Calculated properties

harmonic transition-state theory on rev-vdW-DF2 run on loss of one F atom from adsorbed MoO2F2 to the Mo(110) surface, leaving MoO2F* and F*, at a NH precoverage of 10.7 per nm², surface cell area 1.12 nm² (remark: this method missed its lab check on clean surfaces' barriers; the barrier may be too high, as the path starts above the reactants' lowest state; the layer rearranges into a higher form than its reference, and a lower one may exist; may be too fast, as any rise to the separated fragments isn't counted) finished: common logarithm of the reaction probability per surface collision from the gas phase at 300 °C, layer blocking not included = 0.0
harmonic transition-state theory on r2SCAN+rVV10//rev-vdW-DF2 run on breakdown of Ru(CO)5* into Ru(CO)4* and CO* on an Ru(0001) surface carrying a preadsorbed H layer of 10.1 atoms per nm², surface cell area 1.59 nm² (remark: the same calculation in rev-vdW-DF2 missed its lab check on clean surfaces' barriers; the search may have missed a lower arrangement of the layer; may be too fast, as any rise to the separated fragments isn't counted) finished: common logarithm of the reaction probability per surface collision from the gas phase at 300 °C, layer blocking not included = 0.0
harmonic transition-state theory on r2SCAN+rVV10//rev-vdW-DF2 run on reaction Si2H6* → 2 SiH3* on Rh(211) precovered with 1.7 hfac per nm², 1.78 nm² cell, hfac: hexafluoroacetylacetonate (remark: the same calculation in rev-vdW-DF2 missed its lab check on clean surfaces' barriers; the layer has a lower arrangement that the search missed; the layer rearranges into a higher form than its reference, and a lower one may exist; the search may have missed a lower arrangement of the layer; the path may rise further; only an estimate, as no saddle converged; the slab's lower magnetic state isn't used) finished: common logarithm of the reaction probability per surface collision from the gas phase at 300 °C, layer blocking not included = -0.8
harmonic transition-state theory on r2SCAN+rVV10//rev-vdW-DF2 run on H2* → 2 H* on Si-terminated tetragonal WSi2(112) with 9.6 N atoms per nm² preadsorbed, surface cell area 1.24 nm² (remark: the same calculation in rev-vdW-DF2 missed its lab check on clean surfaces' barriers; the layer has a lower arrangement that the search missed; the surface itself rearranges; counts from the reactant's rearranged layer; the top may be too high, as its layer is in a higher form than the reactant's; may include a further rebuilding of the surface) finished: common logarithm of the reaction probability per surface collision from the gas phase at 300 °C, layer blocking not included = -11.5
harmonic transition-state theory on rev-vdW-DF2 run on the reaction Ir(C2H4)2(Cp)* → Ir(C2H4)(Cp)* + C2H4* on Ir(211) (remark: this method missed its lab check on barriers; it probably has a faster way to split; only an estimate, as no saddle converged; further bonds break past the saddle) finished: log10 of the reaction probability per incident gas molecule at 300 °C = 0.0
harmonic transition-state theory on RPBE//rev-vdW-DF2 run on reaction Ni(EtCp)2* → Ni(cyclo[C(CHCH3)CHCHCHCH])(EtCp)* + H* on Al/Ni-terminated NiAl(110) precovered with 7.3 CH3 per nm², surface cell area 1.64 nm² (remark: may be too fast, as any rise to the separated fragments isn't counted) finished: common logarithm of the reaction probability per surface collision from the gas phase at 300 °C, layer blocking not included = -26.7
harmonic transition-state theory on optB88-vdW//rev-vdW-DF2 run on Nb(CH3)3Cl2* → Nb(CH3)3Cl* + Cl* on Si-terminated NbSi2(10-12) with 13.7 Si/nm² preadsorbed, surface cell area 1.53 nm² (remark: the same calculation in rev-vdW-DF2 missed its lab check on clean surfaces' barriers; the layer has a lower arrangement that the search missed; the barrier may be too high, as the path starts above the reactants' lowest state; may be too fast, as any rise to the separated fragments isn't counted) finished: log10 of the reaction probability per incident gas molecule at 300 °C = -5.5
harmonic transition-state theory on RPBE//rev-vdW-DF2 run on the reaction Ta(CH3)3Cl2* → Ta(CH3)3Cl* + Cl* on Si-terminated TaSi2(10-12) precovered with 13.8 H per nm², 1.53 nm² cell (remark: the surface itself rearranges; may be too fast, as any rise to the separated fragments isn't counted) finished: common logarithm of the reaction probability per surface collision from the gas phase at 300 °C, layer blocking not included = -20.3
harmonic transition-state theory on optB88-vdW//rev-vdW-DF2 run on SiH3CH3* → SiH2CH3* + H* on Br-precovered, Si-terminated tetragonal MoSi2(112) (6.5 Br/nm²), surface cell area 1.24 nm² (remark: the same calculation in rev-vdW-DF2 missed its lab check on clean surfaces' barriers; the layer has a lower arrangement that the search missed; the surface itself rearranges; the layer rearranges into a higher form than its reference, and a lower one may exist) finished: common logarithm of the reaction probability per surface collision from the gas phase at 300 °C, layer blocking not included = -12.1
harmonic transition-state theory on r2SCAN+rVV10//rev-vdW-DF2 run on RuCl2(CO)3* → RuCl(CO)3* + Cl* step on Al-terminated RuAl(100) at a CH3CH(CH2)CH3 precoverage of 1.9 nm⁻², surface cell area 1.07 nm² (remark: the same calculation in rev-vdW-DF2 missed its lab check on clean surfaces' barriers; no saddle was found on the path; may be too fast, as any rise to the separated fragments isn't counted) finished: common logarithm of the reaction probability per surface collision from the gas phase at 300 °C, layer blocking not included = 0.0
harmonic transition-state theory on r2SCAN+rVV10//rev-vdW-DF2 run on Si3H8* → SiH3SiHSiH3* + H* on Ni/Si-terminated NiSi(111) with 2.6 preadsorbed PF3 per nm², surface cell area 1.16 nm² (remark: the same calculation in rev-vdW-DF2 missed its lab check on clean surfaces' barriers; any barrier to entering the layer is left out) finished: common logarithm of the reaction probability per surface collision from the gas phase at 300 °C, layer blocking not included = -1.1
harmonic transition-state theory on r2SCAN+rVV10//rev-vdW-DF2 run on reaction SiH3Cl* → SiH3* + Cl* on Si-terminated CoSi2(111) precovered with 2.7 Me-amd per nm², 1.49 nm² cell, Me-amd: N,N'-dimethylacetamidinate (remark: the same calculation in rev-vdW-DF2 missed its lab check on clean surfaces' barriers; the layer has a lower arrangement that the search missed; any barrier to entering the layer is left out; the saddle is mainly another motion than the bond's breaking) finished: common logarithm of the reaction probability per surface collision from the gas phase at 300 °C, layer blocking not included = -6.4
harmonic transition-state theory on rev-vdW-DF2 run on reaction TiCpCl3* → TiCpCl2* + Cl* on Si-terminated C54-TiSi2(111) precovered with 17.6 Ti per nm², surface cell area 1.36 nm² (remark: this method missed its lab check on clean surfaces' barriers; may be too fast, as any rise to the separated fragments isn't counted) finished: log10 of the reaction probability per incident gas molecule at 300 °C = 0.0
harmonic transition-state theory on optB88-vdW//rev-vdW-DF2 run on reaction Cu(dmap)2* → Cu(dmap)* + dmap* on Al-terminated θ-CuAl2(001) precovered with 5.5 C2H5 per nm², 1.83 nm² cell, dmap: 1-dimethylamino-2-propoxide (remark: the same calculation in rev-vdW-DF2 missed its lab check on clean surfaces' barriers; the surface itself rearranges; the layer rearranges into a higher form than its reference, and a lower one may exist; any barrier to entering the layer is left out; may be too fast, as any rise to the separated fragments isn't counted) finished: common logarithm of the reaction probability per surface collision from the gas phase at 300 °C, layer blocking not included = -3.3
harmonic transition-state theory on r2SCAN+rVV10//rev-vdW-DF2 run on reaction Al(CH3)2Cl* → Al(CH3)2* + Cl* on Al/Ir-terminated IrAl(110) precovered with 7.8 Cl per nm², surface cell area 1.02 nm² (remark: the same calculation in rev-vdW-DF2 missed its lab check on clean surfaces' barriers; the layer rearranges into a higher form than its reference, and a lower one may exist; no saddle was found on the path; may be too fast, as any rise to the separated fragments isn't counted) finished: common logarithm of the reaction probability per surface collision from the gas phase at 300 °C, layer blocking not included = -20.1